Computed values

Formula & Case & Functional & Remark & Result \\
\hline
Ge-Cl bond breaking in Ge(OH)$_3$-Cl (etch species: OH⁻, solvent: water) & 3 additional explicit H₂O, etchant at 1 mol L⁻¹, associative reaction path & ωB97M-V/C-PCM//B3LYP-D4 & this method missed its lab check; in ωB97M-V/SMD it lies below a neighboring minimum, so is no barrier from that side & activation free energy from the separated reactants to the first transition state (Ge–O bond formation) at 25 °C -7.0 kJ mol⁻¹; ΔG of TS2 vs. separated reactants (H transfer, 25 °C) -3.6 kJ mol⁻¹; G(TS3) − G(separated reactants) at 25 °C for Ge–Cl bond breaking with 2 H transfers -9.3 kJ mol⁻¹ \\
aqueous cleavage of the Si-O bond of SiF3-OSO2OH (a cluster model of SiO2 in sulfuric acid) by HF2⁻ & 3 additional explicit H₂O, etchant at 1 mol L⁻¹, associative reaction path & ωB97M-V/SMD//B3LYP-D4 & this method missed its lab check; no saddle was found, so a constrained structure stands in for it & activation free energy from the separated reactants to the first transition state (Si–F bond formation) at 25 °C -57.6 kJ mol⁻¹ \\
hydrolytic cleavage of the germanium–silicon bond of the SiGe model compound Ge(OH)$_3$-SiH$_3$ by H2O in an aqueous medium & +3 explicit H2O, pure H2O, associative & r²SCAN-D4/SMD//B3LYP-D4 & this method missed its lab check; in ωB97M-V/SMD it lies below a neighboring minimum, so is no barrier from that side & free energy of activation from the separated reactants to the first transition state at 25 °C (Ge–O bond formation with 2 hydrogen transfers) 61.2 kJ mol⁻¹; ΔG(TS3, 2 H transfers) vs. separated reactants at 25 °C 146.8 kJ mol⁻¹ \\
aqueous oxidation of the Si-Si bond of Si(SiH3)(OH)2-SiH3 (a cluster model of silicon) by H2O2 with H3O⁺ & multi-step oxidation pathway, 3 extra explicit waters, 1 mol L⁻¹ pre-associated etchant & ωB97M-V/C-PCM//B3LYP-D4 & this method missed its lab check; in ωB97M-V/SMD it lies below a neighboring minimum, so is no barrier from that side & Gibbs energy of activation for TS1 measured from the separated reactants (Si-O formation and H transfer, 25 °C) 39.2 kJ mol⁻¹ \\